Computed values

r2SCAN+rVV10 predicts that NdSbTe (#129) has a Te 5s-band center vs. EF (occupied states) of -10.61 eV, a 5p orbital population per Te atom (occupied states) of 4.5 and a Te 5p-band center vs. EF (occupied states) of -2.21 eV.
r2SCAN+U predicts that cubic FeKRb2F6 has a Fe–F nearest-neighbor distance of 1.94 Å, a K–F nearest-neighbor distance of 2.50 Å and a Rb–F nearest-neighbor distance of 3.15 Å.
r²SCAN gives Zr2Co3Al (P63/mmc) an average volume per atom of 14.5 Å3/atom.
r2SCAN+rVV10 predicts that BC20BrF14 (P-1) has a Br quadrupolar coupling constant CQ (absolute value) of 303 MHz and a highest nuclear quadrupole resonance frequency of bromine of 163 MHz.